Computed values

Compound; Symmetry; Method; Wavenumber of the lowest-lying optical phonon at the Brillouin zone centre (negative if imaginary) [cm⁻¹]
AgInSn; P3m1; PET-OMAD-S (machine-learned potential); 58.63